{"formula": "interstitial C defect in the near-interface region of model 2 of the SiO2/Si(001) stack", "case": "d = 1.3 Å into Si from interface 1, 3-fold Si coordination for q = +1, 3-fold for q = -2", "xc": "HISS", "remark": "one site in one model; includes a wider rearrangement of the stack; the defect moves or rebonds away from this site; the same calculation in HSE06 missed its lab check", "(+1/0) charge transition level above the Si VBM [eV]": 0.16}
{"formula": "cubic VC", "sg": "Fm-3m", "case": "B bound to the C vacancy, B with 6 V neighbors, incl. vacancy formation, μ_B from α-B, μ_C from elemental C", "xc": "DFT-r2SCAN", "remark": "not checked against measurements; run without spin, though r2SCAN would give the crystal moments", "heat of solution without zero-point correction [eV]": 0.23}
{"formula": "V_PF complex close to the Al2O3/InP(001) (In-terminated) interface", "case": "2.0 Å into the InP from interface 1, its upper cation-terminated (001) face against Al2O3", "xc": "DFT-r2SCAN", "remark": "one site in one model; includes a wider rearrangement of the stack; not checked against measurements", "F dissociation energy to an interstitial site 9.1 Å into InP, E_F at E_V of InP (positive if bound) [eV]": 1.86}
{"formula": "reaction SiH2I2* → SiH2I* + I* on Si-terminated tetragonal MoSi2(112) precovered with 1.8 C6H6 per nm²", "case": "1.65 nm² of surface per periodic cell", "xc": "harmonic transition-state theory on rev-vdW-DF2", "remark": "this method missed its lab check on clean surfaces' barriers", "base-10 logarithm of the forward reaction rate constant in s⁻¹ at 200 °C": 8.9, "base-10 logarithm of the forward reaction rate constant in s⁻¹ at 300 °C": 9.5, "base-10 logarithm of the forward reaction rate constant in s⁻¹ at 400 °C": 9.9, "log10 γ (reaction probability per gas-phase collision with the surface, no blocking by the layer, 300 °C)": -1.5}